{"formula": "Cu2S(100) deposited on Rb3AuO(110)", "xc": "r2SCAN+rVV10", "work of separation [J m⁻²]": 1.04, "shortest nearest-neighbour distance across the interface [Å]": 1.86, "interfacial dipole shift [eV]": 3.42}
{"formula": "CaZn2P2(10-11) deposited on tetragonal BaTiO3(100)", "xc": "r2SCAN+rVV10", "work of separation [J m⁻²]": 1.28, "shortest nearest-neighbour distance across the interface [Å]": 2.31, "interfacial dipole shift [eV]": 0.0757}